crystal & case & method & remark & result \\
\hline
non-crystalline Ga-Zn oxide of metal composition Ga:Zn = 1:2 & O atom (bonded to 1 Ga and 2 Zn; 3.97 Å from the defect) at interstitial H (charge +1; as a hydroxyl; nearest metals Zn at 2.4 Å, Zn at 2.5 Å, Zn at 2.6 Å, Zn at 3.2 Å and Zn at 3.2 Å) & HSE06 on r2SCAN geometries & such values missed their lab check; a learned potential made the glass & ¹⁷O quadrupolar coupling constant C_Q 4.90 MHz \\
sphalerite ZnSe & $\mathrm{V_{Zn}}$-$\mathrm{H_{i}}$ pair, charge -1, C3v symmetry, local vibrational mode: the highest of 2, mainly a stretch of Se-H & r2SCAN & - & harmonic frequency 2265 1/cm; harmonic vibrational frequency (64-site supercell, single k-point) 2273 1/cm; harmonic wavenumber with deuterium substituted for the hydrogen atom of the defect 1612 1/cm \\
3C-SiC & $\mathrm{Mn_{Si}}$, 3C polytype, charge -1, spin 2, about Cs symmetry, nucleus: Mn with 4 C at 2.01 to 2.02 Å, part of the defect and with the most spin & r2SCAN on HSE06 geometries & transition-metal guests' couplings missed their lab check; the orbital term is left out, and may be large & isotropic hyperfine constant a of ⁵⁵Mn -33.8 MHz; ⁵⁵Mn dipolar HFC constant (A∥ − A$_{iso}$)/2 4.04 MHz \\
acidic hydrolysis of the Si-Si bond of SiH$_2$(OH)-SiH$_3$ (Si cluster model) by H$_3$O⁺(aq) & 3 further explicit waters, etchant at 1 mol/L, direct path with no adduct & ωB97M-V/SMD//B3LYP-D4 & this method missed its lab check; probably too high, as the hydronium must stay beside the bond & contribution of the gas-phase electronic energy to Δ‡G at T = 25 °C 299.6 kJ mol⁻¹; continuum solvation contribution to the Gibbs energy of activation at 25 °C -210.5 kJ mol⁻¹; zero-point component ΔE$_{ZPE}$ of the Gibbs activation energy at 25 °C 8.1 kJ mol⁻¹; thermal enthalpy part of the Gibbs energy barrier at 25 °C -5.6 kJ mol⁻¹; −TΔ‡S (25 °C) 59.5 kJ mol⁻¹ \\